N occupying the oxygen site in underdense a-InGaZnO4 (ρ = 4.75 g cm⁻³) by r2SCAN (remark: a learned potential made the glass; not checked against measurements, and a related check on crystals missed; a single hole may be bound too weakly) => standard deviation over sites of the transition level (+1/0) 0.39 eV, standard deviation over sites of the transition level (0/-1) 0.26 eV, standard deviation over sites of the transition level above valence band (+1/0) 0.43 eV, standard deviation over sites of the transition level above valence band (0/-1) 0.33 eV